## monoclinic PdSnTe4 [P2/m], 119Sn Mössbauer spectroscopy
r²SCAN+rVV10 results
isomer shift against CaSnO3 or SnO2 (Sn): 2.25 mm/s
quadrupole splitting (Sn): 0.39 mm/s
field gradient Vzz (Sn): -4.44 ×10²¹ V/m²
field gradient's asymmetry (Sn): 0.67